Computed values

compound & symmetry & system & functional & result \\
\hline
hexagonal barium aluminate & #173 & - & HSE06 & net moment 0.00 μB per atom \\
NaBaPtH$_{3}$ (sodium barium platinum hydride) & #194 & - & HSE06 & computed least direct gap 2.51 eV; density 6.09 g/cm³; energy above competing phases 26 meV/atom \\
CuRhSe$_{2}$ (copper rhodium selenide) & #156 & - & r2SCAN & volume 18.7 Å³ per atom \\
Rb$_{3}$NiO$_{6}$ & #15 & - & r2SCAN+U & density 3.40 g/cm³; energy above competing phases 33 meV/atom \\
CaMoN$_{2}$ (calcium molybdenum nitride) & #194 & - & r2SCAN & volume 11.2 Å³ per atom \\
RbRuBrF5 & P21/m & - & r2SCAN+rVV10 & largest atomic moment 1.49 μB; magnetisation 0.00 T; lead of parallel spins over the best other order -40.7 meV per magnetic atom \\
Ho$_{3}$Hf$_{2}$B$_{10}$ (holmium hafnium boride) & #191 & - & PBE & volume 11.1 Å³ per atom \\
iron tetrafluoride & #14 & - & r2SCAN+U & density 3.50 g/cm³; energy above competing phases 29 meV/atom \\
RbLiZnS$_{2}$ (rubidium lithium zinc sulfide) & #119 & - & HSEsol & computed least direct gap 3.69 eV; density 3.51 g/cm³; energy above competing phases -38 meV/atom \\
Nb$_{3}$Al$_{2}$C (niobium aluminum carbide) & #213 & - & r2SCAN+rVV10 & volume 14.8 Å³ per atom \\
Rh$_{2}$BaB$_{2}$C & #139 & - & r2SCAN & net moment 0.00 μB per atom \\
YbMnB$_{4}$ (ytterbium manganese boride) & #123 & - & r2SCAN & computed band gap 0.00 eV \\
double perovskite IrNd$_{2}$LiO$_{6}$ & - & - & PBE & energy of formation -2.28 eV per atom \\
Ga$_{3}$IrSe$_{3}$ (gallium iridium selenide) & #8 & - & r2SCAN+rVV10 & volume 20.3 Å³ per atom \\
Nb4Te4I3Cl9 & P1 & - & r2SCAN+D4 & volume 29.9 Å³ per atom \\
Cu6CoO8 & Fm-3m & - & r2SCAN & computed band gap 0.00 eV \\
Li$_{2}$EuSe$_{2}$ (lithium europium selenide) & #164 & - & r2SCAN+rVV10 & energy of formation -1.77 eV per atom \\
IrCaBO$_{5}$ & #15 & - & r2SCAN & density 6.44 g/cm³; cohesive energy 5.70 eV/atom; states at Fermi level 0.144 per eV per atom \\
Cs$_{2}$VF$_{6}$ (cesium vanadium fluoride) & #139 & - & HSE06 & computed least direct gap 3.40 eV \\
Cs4CrReP4 & #12 & - & r2SCAN+rVV10 & density 4.59 g/cm³; cohesive energy 3.41 eV/atom; states at Fermi level 0.472 per eV per atom \\
Th$_{3}$NiRu$_{2}$ intermetallic & #63 & - & r2SCAN & density 11.92 g/cm³; energy above competing phases -6 meV/atom; cohesive energy 6.37 eV/atom; states at Fermi level 0.57 per eV per atom \\
RbClO3 & P213 & - & PBE & net moment 0.00 μB per atom \\
K$_{2}$BiAuO$_{4}$ (potassium bismuth gold oxide) & #2 & - & r2SCAN & energy of formation -1.19 eV per atom \\
AuTl$_{3}$TeO$_{5}$ & #2 & - & r2SCAN+rVV10 & energy above competing phases 44 meV/atom \\
NaNiF2 & P4/mmm & - & r2SCAN & density 4.20 g/cm³; energy above competing phases 340 meV/atom; cohesive energy 3.88 eV/atom \\
Cu$_{3}$TeS$_{3}$Cl & #160 & - & r2SCAN+rVV10 & bulk modulus 64 GPa \\
Mg$_{5}$Ag intermetallic & #38 & - & r2SCAN & net moment 0.00 μB per atom \\
chromium borate & #12 & - & PBE & net moment 0.00 μB per atom \\
KBaAl$_{2}$Si$_{2}$ (potassium barium aluminum silicide) & #164 & - & r2SCAN & computed band gap 0.00 eV \\
LiV$_{3}$O$_{4}$ (lithium vanadium oxide) & #12 & - & r2SCAN+U & density 5.01 g/cm³ \\
CaPtBe$_{2}$ intermetallic & #166 & - & r2SCAN & energy of formation -0.54 eV per atom \\
Cs$_{2}$NaCd$_{3}$ intermetallic & #194 & non-spin-polarized & r2SCAN & energy of formation -0.01 eV per atom \\